hybrid DFT (HSE06) predicts that LuPt3Ge [P4mm] has a calculated E$_{g}$ of 0.00 eV.
DFT-PBEsol predicts that Hf$_{2}$Nb$_{3}$Te$_{4}$ [Cm] has a volume of 22.1 Å^3/atom.